Task: estimate the r²SCAN with semicore states result for an In atom (bonded to 6 O at 2.08 to 2.26 Å) in amorphous oxide with a metal composition of In:Ga:Zn = 2:2:1 (pristine, quenched model 2) (remark: such values missed their lab check, which had only other elements; a learned potential made the glass).
Answer: quadrupole coupling C_Q of ¹¹⁵In -261 MHz